First-principles data

A-site-ordered perovskite YCu₃Cr₄O₁₂
functional: DFT (r2SCAN)
magnetic moment: 0.00 μ_B/atom

TlBi2BS5 [P21/m]
functional: r²SCAN+rVV10
atomic volume: 23.8 Å^3/atom

MnCrN₂ [I4̄2d]
functional: r²SCAN+rVV10
magnetic moment: 0.00 μ_B/atom

CsMnCu₃As₂ [P2₁/m]
functional: r²SCAN+rVV10
maximum atomic magnetic moment μ_max: 3.84 Bohr magnetons
Js: 0.00 T
abs(P(EF)): 0.0 %
lowest energy among non-FM spin configurations, referenced to FM: -111 meV per magnetic atom

NaCu₂SbS₄ [I4̄2m]
functional: hybrid DFT (HSE06)
ΔHf: -0.49 eV/atom

La₇Rh₃ [P6₃mc]
functional: DFT (r2SCAN)
ΔHf: -0.57 eV/atom

KMnO4 [Pnma], temperature: 800
functional: PET-MAD, by heating in classical dynamics
onset temperature of the first change in average crystal symmetry in MD heating runs using a universal machine-learning potential: 150 K

BeBCN₃ [P2₁/m]
functional: DFT (r2SCAN)
atomic volume: 9.3 Å^3/atom

CsLiCl₂ [P4/nmm]
functional: r²SCAN+rVV10
density: 3.16 g/cm³
decomposition energy (negative if stable): 3 meV/atom
atomization energy per atom: 3.49 eV/atom

Ge₃As₂Te₃ [Cm]
functional: r²SCAN+rVV10
atomic volume: 25.6 Å^3/atom

PdF₂ [Pbca]
functional: r²SCAN linear response, mean field
T_N^MFA (linear response): 514 K

TiOF [Pca2₁]
functional: r²SCAN+U
remark: the magnetic order is undecided
maximum atomic magnetic moment μ_max: 0.73 Bohr magnetons
Js: 0.37 T
lowest energy among non-FM spin configurations, referenced to FM: 0.0 meV per magnetic atom